Simulation summary

Within r²SCAN, Ba8Ag2P (C2/m) is found to have a ρλ along the worst axis of 136 ×10⁻¹⁶ Ω m².
Within r²SCAN, Ag2Mg5La3 (P4/mbm) is found to have a magnetic moment of 0.1 μB/atom.
Within r²SCAN, La3Pt2Zn4 (C2/m) is found to have a ΔEf of -0.8 eV/atom.
Within r2SCAN+rVV10, YbMn2Sb2 (P-3m1) is found to have a ΔEf of -0.6 eV/atom.
C6H9GdO9 (P21) was studied in r2SCAN+rVV10 shifted to the HSE06 gap, where its absorption threshold for vertical transitions at α = 1 μm⁻¹ equals 6.61 eV, its calculated blueshift of the absorption onset from the bandgap equals 0.19 eV, its absorption threshold for vertical transitions at α = 10 μm⁻¹ equals 7.50 eV, its α_direct at λ = 589 nm equals 0.00 per μm and its ideal solar cell efficiency η (thickness L = 0.5 μm, direct absorption) equals 0.0 %.
RuCo6Sc12 (Im-3) was studied in r²SCAN, where its site-projected magnetic moment of Sc equals -0.14 Bohr magnetons, its site-projected magnetic moment of Co equals 0.89 Bohr magnetons and its site-projected magnetic moment of Ru equals 0.12 Bohr magnetons.
Sn2Au3Ag4 (C2/m) was studied in r²SCAN, where its electronic density of states at the Fermi level N(EF) equals 0.28 per eV per atom.
Within r²SCAN, Al6PdLa (P4/mmm) is found to have a ρλ along the worst axis of 28.1 ×10⁻¹⁶ Ω m².
Hf2GaAs3 (P-4m2) was studied in r²SCAN (remark: metallic, and in good metals electrons carry most of the heat), where its Wiedemann–Franz electronic thermal conductivity at 300 K equals 25 W m⁻¹ K⁻¹, its Pugh's ductility index (B/G) equals 1.80, its longitudinal speed of sound equals 4.62 km s⁻¹, its transverse acoustic velocity equals 2.61 km s⁻¹, its Debye sound velocity vD equals 2.90 km s⁻¹, its ΘD equals 327 K and its amorphous limit of the lattice thermal conductivity equals 0.78 W m⁻¹ K⁻¹.
Cr2P2O7 (C2/m) was studied in r2SCAN+U, where its modulus of rigidity (G) equals 45.9 GPa, its Young's modulus equals 119 GPa, its Poisson's ratio equals 0.30, its ρ equals 3.58 g cm⁻³, its bulk modulus (K) equals 77.2 GPa and its universal elastic anisotropy index equals 4.6.
Al3Cr2 (P4132) was studied in HSE, where its calculated VBM–CBM gap equals 0.0 eV.
Within r2SCAN+rVV10, Fe2KRbSe4 (C2) is found to have an electron occupation of the 4p subshell per selenium atom of 4.9 and a selenium 4p band centre (filled states only, valence band top at zero) of -2.37 eV.
Within r2SCAN+rVV10, TlSbC2O6 (C2/c) is found to have an electron occupation of the 6s subshell per thallium atom of 1.9, a thallium 6s band centre (filled states only, valence band top at zero) of -2.61 eV, an electron occupation of the 6p subshell per thallium atom of 0.5, a thallium 6p band centre (filled states only, valence band top at zero) of -3.51 eV, an electron occupation of the 5s subshell per antimony atom of 1.7 and an antimony 5s band centre (filled states only, valence band top at zero) of -6.10 eV.
Mo3TaB2C2 (Amm2) was studied in r²SCAN, where its CIELAB lightness equals 80, its a* (CIELAB colour) equals -1, its b* value equals 0.00 and its chroma (C*ab) equals 1.
InCo4Ti3 (R-3m) was studied in r²SCAN, where its modulus of rigidity (G) equals 96.2 GPa, its Young's modulus equals 241 GPa, its Poisson's ratio equals 0.25, its ρ equals 7.53 g cm⁻³, its bulk modulus (K) equals 161 GPa and its universal elastic anisotropy index equals 0.05.
Within r²SCAN, cobalt (Co) (Fm-3m) is found to have a spectral reflectance R(λ) at 450 nm of 52 %, a spectral reflectance R(λ) at 550 nm of 66 %, a spectral reflectance R(λ) at 633 nm of 62 % and a spectral reflectance R(λ) at 650 nm of 63 %.
Within r2SCAN+rVV10, antimony-121 Mössbauer spectra of Mn2Tl2SbSe6 (C2/m) is found to have a Sb Mössbauer isomer shift with respect to InSb of -5.18 mm/s, a quadrupole coupling eQV_zz at the Sb site of 0.51 mm/s, an electric field gradient Vzz at Sb of -1.16 ×10²¹ V/m² and a Sb-site field-gradient asymmetry parameter of 0.35.
CrFe2Ir9 (P4/mmm) was studied in r²SCAN, where its slope of ln(magnetic moment) vs. ln(volume) equals 1.55 and its bulk modulus (K) equals 304 GPa.
Ta2Co3Ir3 (Pmmm) was studied in r²SCAN, where its electronic density of states N(EF) with SO coupling equals 0.58 per eV per atom and its E_coh with spin-orbit coupling equals 6.43 eV/atom.
Within r2SCAN + spin-orbit coupling, scandium(III) telluride (Sc2Te3) (C2/c) is found to have a r2SCAN Eg w/ SOC of 0.00 eV.
Pb3Cr2P4O16 (P21/c) was studied in r2SCAN+U, where its magnetic moment equals 0.0 μB/atom.
MgBF5 (C2/c) was studied in r²SCAN, where its effective electron mass at 7° to the a* axis equals 0.60 m0, its me*[010] equals 0.62 m0 and its conduction-band effective mass at 7° from the c axis equals 0.63 m0.
Within r²SCAN, Al5Au7Y (Imm2) is found to have an electric field gradient Vzz at Y of 4.58 ×10²¹ V/m² and an Y-site field-gradient asymmetry parameter of 0.37.
Bi2SnZn (I-42d) was studied in r2SCAN+rVV10, where its bulk elastic modulus equals 42 GPa.